Calculated properties

| Crystal | Space group | System | Functional | Remark | Result |
|---|---|---|---|---|---|
| monoclinic ZrO2 | P21/c, #14 | Pd-on-Zr substitution (Pd_Zr), lowest-energy configuration for each charge state | DFT-r2SCAN | not checked against measurements | Ω_rel at q = 0 -1.0 Å^3; formation energy sensitivity to equibiaxial tensile strain in the (001) plane for the defect with charge 0, ∂E_form/∂ε 95 meV/%; formation energy change per unit tensile strain under [100] uniaxial stress, defect charge 0 -6 meV/% |
| θ-Al2O3 | - | vacancy on the Al sublattice next to a F-on-O substitution (V_Al–F_O), lowest-energy configuration for each charge state | DFT-r2SCAN | not checked against measurements | Ω_rel at q = 0 -2.1 Å^3 |
| hexagonal close-packed Ru | - | single vacancy next to substitutional vanadium, in the energetically most favorable arrangement on its migration route | DFT-PBEsol | a rival form or path lies close; this method missed its lab check | V_rel -4.5 Å^3 |
| Al3Zr | I4/mmm, #139 | Al antisite on the Zr site (Al_Zr), D0_23 structure | DFT-r2SCAN | - | relaxation volume V_rel calculated with a supercell of 128 lattice sites -1.6 Å^3; net atomic charge of antisite Al from Bader analysis 0.06 e |
| wurtzite GaN | - | As-on-N substitution next to an As-on-N substitution (As_N–As_N), lowest-energy configuration for each charge state | DFT-HSE06 | not checked against measurements | relaxation volume at charge +1, Fermi level at the top of the valence band 33.4 Å^3; ΔV_rel (q = +1, E_F = E_C) 39.5 Å^3; dΔE_f/dε for (001) in-plane biaxial strain (positive in tension), q = +1, ε_F = 0 at the VBM -563 meV/%; minimum ∂E_form/∂ε over orientations, uniaxial tension along [100] with lateral relaxation, charge state +1, Fermi level at E_v -235 meV/%; upper limit over orientations of the formation energy vs. tensile strain slope, uniaxial stress along [100], charge +1, Fermi energy at the valence band edge -103 meV/% |
| GaP | F-43m, #216 | Y substituting for Ga at an intrinsic stacking fault (ISF) on (111), in the q = 0 charge state | r2SCAN (VASP) | - | relaxation volume Ω_rel in the bulk-like region distant from the fault 19.4 Å^3 |
| face-centered cubic Ag | - | substitutional W (W_Ag) | DFT-PBEsol | this method missed its lab check | V_rel -0.8 Å^3; biaxial strain coefficient of the formation energy, (111) plane, tensile strain positive 7 meV/%; ∂E_form/∂ε for [100] uniaxial loading with free lateral relaxation, tensile strain positive 1 meV/% |
| Si | Fd-3m | Si vacancy at the perfect 60° dislocation, Burgers vector 1/2⟨110⟩, line along ⟨110⟩, glide plane (111), core structure: glide set, with a 5/7 ring and its core atoms paired along the line, one defect per 15.4 Å of line | DFT-r2SCAN | - | relaxation volume Ω_rel in the bulk for charge state 0 -21.2 Å^3 |
| Pd2Si | P-62m | Pd on Si's site, site of multiplicity 2 and symmetry -6.., lowest such form found | DFT-r2SCAN | the crystal distorts easily, so it may depend on the cell | relaxation volume V_rel calculated with a supercell of 108 lattice sites 11.2 Å^3; net atomic charge of antisite Pd from Bader analysis -0.31 e |
| wurtzite ZnO | P63mc | Cu on Zn's site next to Li on Zn's site, in its lowest form at each charge | DD-r2SCAN | not checked against measurements | Ω_rel at q = 0 -3.5 Å^3; formation energy sensitivity to equibiaxial tensile strain in the (001) plane for the defect with charge 0, ∂E_form/∂ε 22 meV/%; strain derivative of the defect formation energy for uniaxial stress along [100] (tensile strain positive), charge state 0, minimum over defect orientations -2 meV/%; strain derivative of the defect formation energy for uniaxial stress along [100] (tensile strain positive), charge state 0, maximum over defect orientations 21 meV/% |
| NbSi2 | P6222, #180 | vacancy on the Nb sublattice (V_Nb) | DFT-r2SCAN | - | relaxation volume V_rel calculated with a supercell of 243 lattice sites -4.7 Å^3; d_min(vacancy–Si) 2.48 Å |
| hexagonal La2O3 | - | vacancy on the O sublattice next to a C-on-O substitution (V_O–C_O), in the energetically most favorable arrangement on its migration route | DFT-PBEsol | a rival form or path lies close; not checked against measurements | Ω_rel at q = 0 9.1 Å^3 |
| BN | F-43m, #216 | vacancy on the N sublattice next to an O-on-N substitution (V_N–O_N), lowest-energy configuration for each charge state | DFT-HSE06 | the pair may not be bound; not checked against measurements | relaxation volume at charge +2, Fermi level at the top of the valence band 0.0 Å^3; ΔV_rel (q = +2, E_F = E_C) 1.0 Å^3; lower bound over defect orientations of the formation energy change per unit tensile biaxial strain in the (001) plane, charge +2, Fermi level at VBM -7 meV/%; biaxial strain coefficient of the defect formation energy ((001) plane, tensile positive), highest value over all orientations, charge state +2, Fermi energy at the valence-band edge 6 meV/%; minimum ∂E_form/∂ε over orientations, uniaxial tension along [110] with lateral relaxation, charge state +2, Fermi level at E_v -12 meV/%; upper limit over orientations of the formation energy vs. tensile strain slope, uniaxial stress along [110], charge +2, Fermi energy at the valence band edge 11 meV/% |
| 4H-SiC | P63mc, #186 | O-on-C substitution next to an O-on-C substitution (O_C–O_C), lowest-energy configuration for each charge state | DFT-r2SCAN | not checked against measurements | relaxation volume at charge -1, Fermi level at the top of the valence band 3.1 Å^3; ΔV_rel (q = -1, E_F = E_C) 2.8 Å^3; dΔE_f/dε for (001) in-plane biaxial strain (positive in tension), q = -1, ε_F = 0 at the VBM -15 meV/%; minimum ∂E_form/∂ε over orientations, uniaxial tension along [100] with lateral relaxation, charge state -1, Fermi level at E_v -12 meV/%; upper limit over orientations of the formation energy vs. tensile strain slope, uniaxial stress along [100], charge -1, Fermi energy at the valence band edge 0 meV/% |
| diamond-cubic Ge | Fd-3m | N on Ge's site, in its lowest form at each charge | DD-r2SCAN | - | relaxation volume at charge -1, Fermi level at the top of the valence band -18.8 Å^3; ΔV_rel (q = -1, E_F = E_C) -26.6 Å^3; dΔE_f/dε for (001) in-plane biaxial strain (positive in tension), q = -1, ε_F = 0 at the VBM 113 meV/%; minimum ∂E_form/∂ε over orientations, uniaxial tension along [110] with lateral relaxation, charge state -1, Fermi level at E_v -11 meV/%; upper limit over orientations of the formation energy vs. tensile strain slope, uniaxial stress along [110], charge -1, Fermi energy at the valence band edge 121 meV/% |
| CoSi2 | Fm-3m | Mg on Co's site | DFT-r2SCAN | - | relaxation volume V_rel calculated with a supercell of 192 lattice sites 15.4 Å^3; nearest defect atom–Si distance 2.55 Å; Bader charge on the Mg point-defect atom 1.52 e |
| theta-TaN | P-6m2 | Zn on Ta's site | DFT-r2SCAN | not checked against measurements | V_rel -0.4 Å^3; local magnetic moment on the solute atom 0.1 μB; defect-induced magnetic moment change ΔM 2.0 μB; biaxial strain coefficient of the formation energy, (001) plane, tensile strain positive -43 meV/%; ∂E_form/∂ε for [100] uniaxial loading with free lateral relaxation, tensile strain positive -15 meV/% |
| ferroelectric orthorhombic HfO2 | - | Ti-on-Hf substitution next to a N-on-O substitution (Ti_Hf–N_O), lowest-energy configuration for each charge state | DFT-HSE06 | not checked against measurements | relaxation volume at charge -1, Fermi level at the top of the valence band -1.2 Å^3; ΔV_rel (q = -1, E_F = E_C) -2.6 Å^3; dΔE_f/dε for (001) in-plane biaxial strain (positive in tension), q = -1, ε_F = 0 at the VBM 35 meV/%; strain derivative of the defect formation energy under uniaxial tension along [100], charge state -1, Fermi level at the VBM 15 meV/% |
| low quartz (SiO2) | - | S-on-O substitution (S_O), lowest-energy configuration for each charge state | DFT-r2SCAN | not checked against measurements | relaxation volume at charge +1, Fermi level at the top of the valence band 12.3 Å^3; ΔV_rel (q = +1, E_F = E_C) 27.2 Å^3 |
| Ni2Si | Pnma, #62 | Cl-on-Ni substitution (Cl_Ni), 4c nickel site, first neighbor a silicon atom 2.29 Å away | DFT-r2SCAN | - | relaxation volume V_rel calculated with a supercell of 192 lattice sites 11.4 Å^3; nearest defect atom–Si distance 2.14 Å; off-centre displacement of the Cl defect atom from its site 0.60 Å; Bader charge on the Cl point-defect atom -0.83 e |
| face-centered cubic Rh | - | single vacancy next to substitutional Si (V_Rh–Si_Rh), in the energetically most favorable arrangement on its migration route | DFT-r2SCAN | the same calculation in PBEsol missed its lab check | V_rel -6.6 Å^3 |
| ZrSi2 | Cmcm, #63 | W-on-Zr substitution (W_Zr) | DFT-r2SCAN | - | relaxation volume V_rel calculated with a supercell of 216 lattice sites -9.0 Å^3; nearest defect atom–Si distance 2.67 Å; off-centre displacement of the W defect atom from its site 0.15 Å; Bader charge on the W point-defect atom 0.39 e |
| bixbyite Y2O3 | - | H interstitial (H_i), lowest-energy configuration for each charge state | DFT-r2SCAN | not checked against measurements | relaxation volume at charge -1, Fermi level at the top of the valence band 3.5 Å^3; ΔV_rel (q = -1, E_F = E_C) -0.8 Å^3; dΔE_f/dε for (001) in-plane biaxial strain (positive in tension), q = -1, ε_F = 0 at the VBM -33 meV/%; minimum ∂E_form/∂ε over orientations, uniaxial tension along [110] with lateral relaxation, charge state -1, Fermi level at E_v -20 meV/%; upper limit over orientations of the formation energy vs. tensile strain slope, uniaxial stress along [110], charge -1, Fermi energy at the valence band edge -6 meV/% |
| beta-Ga2O3 | C2/m, #12 | vacancy on the O sublattice next to a Li-on-Ga substitution (V_O–Li_Ga), lowest-energy configuration for each charge state | DD-r2SCAN | not checked against measurements | relaxation volume at charge +1, Fermi level at the top of the valence band 3.0 Å^3; ΔV_rel (q = +1, E_F = E_C) 10.2 Å^3 |
| zircon-type ZrSiO4 | - | Y-on-Zr substitution (Y_Zr), lowest-energy configuration for each charge state | DFT-HSE06 | not checked against measurements | relaxation volume at charge +1, Fermi level at the top of the valence band 10.2 Å^3; ΔV_rel (q = +1, E_F = E_C) 14.6 Å^3 |
| TiSi2 | Fddd, #70 | Ge-on-Ti substitution (Ge_Ti), a < b < c axis setting | DFT-r2SCAN | - | relaxation volume V_rel calculated with a supercell of 192 lattice sites 6.1 Å^3; nearest defect atom–Si distance 2.64 Å; Bader charge on the Ge point-defect atom -0.10 e |
| Mo | Im-3m, #229 | substitutional Pb (Pb_Mo) | DFT-r2SCAN | - | relaxation volume V_rel calculated with a supercell of 216 lattice sites 6.6 Å^3; nearest defect atom–Mo distance 2.82 Å; Bader charge on the Pb point-defect atom -0.39 e |
| InGaZnO4 | P2/m, #10 | N-on-O substitution next to a Li-on-Zn substitution (N_O–Li_Zn), ordered cation sublattice, most stable configuration taken separately for each charge state | DFT-HSE06 | the pair may not be bound; not checked against measurements | relaxation volume at charge -2, Fermi level at the top of the valence band -2.1 Å^3; ΔV_rel (q = -2, E_F = E_C) -9.5 Å^3; dΔE_f/dε for (001) in-plane biaxial strain (positive in tension), q = -2, ε_F = 0 at the VBM -135 meV/%; strain derivative of the defect formation energy under uniaxial tension along [100], charge state -2, Fermi level at the VBM -21 meV/% |
| wurtzite BeO | P63mc, #186 | As interstitial (As_i), in the energetically most favorable arrangement on its migration route | DFT-r2SCAN | a rival form or path lies close; not checked against measurements | relaxation volume at charge -1, Fermi level at the top of the valence band 28.6 Å^3; ΔV_rel (q = -1, E_F = E_C) 20.7 Å^3 |
| wurtzite AlN | P63mc, #186 | Fe-on-Al substitution (Fe_Al), lowest-energy configuration for each charge state | DFT-HSE06 | not checked against measurements | relaxation volume at charge -1, Fermi level at the top of the valence band 5.1 Å^3; ΔV_rel (q = -1, E_F = E_C) -1.8 Å^3; dΔE_f/dε for (001) in-plane biaxial strain (positive in tension), q = -1, ε_F = 0 at the VBM -209 meV/%; strain derivative of the defect formation energy under uniaxial tension along [100], charge state -1, Fermi level at the VBM -74 meV/% |
| rutile GeO2 | P42/mnm, #136 | Al-on-Ge substitution (Al_Ge), lowest-energy configuration for each charge state | DD-r2SCAN | not checked against measurements | relaxation volume at charge -1, Fermi level at the top of the valence band 0.1 Å^3; ΔV_rel (q = -1, E_F = E_C) -8.3 Å^3; dΔE_f/dε for (001) in-plane biaxial strain (positive in tension), q = -1, ε_F = 0 at the VBM -11 meV/%; strain derivative of the defect formation energy under uniaxial tension along [100], charge state -1, Fermi level at the VBM -3 meV/% |
| face-centered cubic Au | - | substitutional Re (Re_Au) | DFT-PBEsol | this method missed its lab check | V_rel -2.1 Å^3; biaxial strain coefficient of the formation energy, (111) plane, tensile strain positive 14 meV/%; ∂E_form/∂ε for [100] uniaxial loading with free lateral relaxation, tensile strain positive 2 meV/% |